Computed values

C5H5NTe3 (P-1, no. 2), biaxially strained by +2.4% in the (001) plane
functional: HISS
calculated band gap: 0.9 eV

NiAgCo2 (P4/mmm, no. 123)
functional: PBEsol+SOC
calculated band gap: 0.0 eV

PdBaSb2 (Cmcm, no. 63)
functional: HISS
calculated band gap: 0.0 eV

Bi2CdSr2 (Cmc21, no. 36), using the Sr2MgBi2 cell parameters
functional: DFT-LDA
remark: doubtful: the gap is so narrow that the bands may be crossed or inverted
calculated band gap: 0.0 eV

BiSc2Y2S3 (Cmmm, no. 65)
functional: vdW-DF-cx
calculated band gap: 0.0 eV

Pt3Co2 (R-3m, no. 166)
functional: PBEsol+DMFT
calculated band gap: 0.0 eV

guanajuatite (Bi2Se3), biaxially strained by -1.5% in the (001) plane
functional: HSE06 hybrid DFT
calculated band gap: 1.6 eV
measured: unstrained Bi2Se3 (tetradymite, R-3m): band gap 0.27 eV (298 K)

B2 PdAl (Pm-3m), on the lattice of PdGa
functional: DFT-LDA
calculated band gap: 0.0 eV

Sc2CS (R-3m, no. 166)
functional: HSE06 hybrid DFT
remark: doubtful
calculated band gap: 0.2 eV

Sn2Pb3SSe4 (R3m, no. 160), biaxially strained by -4.5% in the (0001) plane
functional: HSE06 hybrid DFT
calculated band gap: 0.0 eV

Sn2AgAuNi8 (P3m1, no. 156)
functional: HSE06 hybrid DFT
calculated band gap: 0.0 eV

HfAuAg (I4mm)
functional: r2SCAN meta-GGA
calculated band gap: 0.0 eV